Si52N56H16 supercell representing Si-rich amorphous SiN:H with 13 at% H, reaction Si-H + HF → Si-F + H2 of one molecule with one Si-H bond, at one 1.47 Å bond picked for a low transition state, with the attacked Si bonded to 1 H and 3 N, and the leaving H to 1 Si, in the product
functional: r2SCAN+rVV10
remark: the glass is a bond-switching model
distance from the attacked Si to the molecule's F: 1.59 Å

non-crystalline SiCN hydrogenated to 39 at.% H (cell formula Si36N22C28H54), reaction Si-CH3 + HF → Si-F + CH4 of one molecule with one Si-CH3 bond, product state for one representative 1.87 Å Si–C bond, attacked Si initially coordinated by 2 N and 2 C, leaving C by 3 H and 1 Si at 107°, 111° and 115° to that bond
functional: r2SCAN+rVV10
remark: the glass is a bond-switching model
distance from the attacked Si to the molecule's F: 1.61 Å

amorphous SiN:H containing 20 at.% hydrogen (modeled as Si44N62H26), reaction Si-H + HF → Si-F + H2 of one molecule with one Si-H bond, at one 1.49 Å bond picked for a low product, with the attacked Si bonded to 1 H and 3 N, and the leaving H to 1 Si, in the product
functional: r2SCAN+rVV10
remark: the glass is a bond-switching model
distance from the attacked Si to the molecule's F: 1.63 Å

amorphous Si40C44H60 (SiC:H, [H] = 42 at.%), reaction Si-H + HF → Si-F + H2 of one molecule with one Si-H bond, at one 1.48 Å bond picked as typical, with the attacked Si bonded to 1 H and 3 C, and the leaving H to 1 Si, in the product
functional: r2SCAN+rVV10
remark: the glass is a bond-switching model
distance from the attacked Si to the molecule's F: 1.63 Å

Si36F8O68 model of FSG (SiOF) containing 7 atom % F, reaction Si-F + HF → Si-F + HF of one molecule with one Si-F bond, at one 1.58 Å bond picked for a low transition state, with the attacked Si bonded to F at 1.58, O at 1.60, O at 1.61 and O at 1.61 Å, and the leaving F to Si at 1.58 Å, the 2nd of 2 such, in the product
functional: r2SCAN+rVV10
remark: the glass is a bond-switching model
distance from the attacked Si to the molecule's F: 1.58 Å

amorphous carbon-doped silicon oxide (SiCOH) with a methyl/Si molar ratio of two thirds (represented by Si27C18O45H54), reaction Si-CH3 + HF → Si-F + CH4 of one molecule with one Si-CH3 bond, product state for one representative 1.83 Å Si–C bond, attacked Si initially coordinated by 3 O and 1 C, leaving C by 3 H and 1 Si at 110°, 110° and 113° to that bond
functional: r2SCAN+rVV10
remark: the glass is a bond-switching model
distance from the attacked Si to the molecule's F: 1.59 Å